Compound & Symmetry & Case & Theory & Remark & Result \\
\hline
Ba4SrZn5 & P4/mmm & (110) surface, 11.2 Å film & DFT (PBEsol) & - & vacuum work function 2.59 eV \\
Zr5CoSb3 & P63/mcm & - & TM & - & DOS near EF (about ±0.4 eV) 0.712 states/eV per atom \\
Ag1 Mn1 O2 & C2/m, no. 12 & (010) facet, slab thickness = 8.6 Å & vdW-DF-C09 & not the ground state & ionization energy 4.00 eV \\
Ni1 O3 Pt1 & R-3, no. 148 & (11-20) facet, slab thickness = 10.3 Å & HSE06 hybrid DFT & not the ground state & calculated bandgap 0.94 eV \\
Pt3 Ti2 Zr3 & P63/mcm, no. 193 & neutral platinum antisite on the zirconium site, 32-atom host supercell, chemical potentials taken from the elemental phases & r2SCAN+D3(BJ)-ATM & - & formation enthalpy 0.37 eV \\
stannite Cu2ZnSiTe4 & - & substitutional bismuth impurity at the tellurium site, substitution level 1/16 & AM05 & doubtful: it includes the strain energy of another functional's geometry & substitution energy E_sub 1.13 eV \\
Ca1 Cl2 I2 Rb2 & I4/mmm, no. 139 & neutral rubidium antisite on the calcium site, 35-atom host supercell, chemical potentials taken from the elemental phases & DFT (PBEsol) & - & formation enthalpy 4.27 eV \\
Al1 H6 Nd1 & R-3m, no. 166 & - & r2SCAN-L & - & DOS near EF (about ±0.2 eV) 0.694 states/eV per atom; DOS spin polarization near EF 100 %; maximum site-projected spin moment 2.824 μB \\
ordered Mg0.5Hg0.5Te & P-4m2, no. 115 & neutral interstitial hydrogen atom, 32-atom host supercell, chemical potentials taken from the elemental phases & r2SCAN meta-GGA & doubtful & formation enthalpy 1.44 eV \\
Ir1 Rh2 Ti3 & P4/mmm, no. 123 & - & HSEsol & - & DOS near EF (about ±0.4 eV) 0.714 states/eV per atom \\
In1 Mg1 Sr3 & Cmcm, no. 63 & (001) facet, slab thickness = 5.8 Å & HSE06 hybrid DFT & doubtful: it includes the strain energy of another functional's geometry & surface energy σ 0.46 J/m2 \\
Nb2 Pt1 Si2 & C2/m, no. 12 & neutral platinum vacancy defect, 30-atom host supercell, chemical potentials taken from the elemental phases & r2SCAN meta-GGA & - & formation enthalpy 1.75 eV \\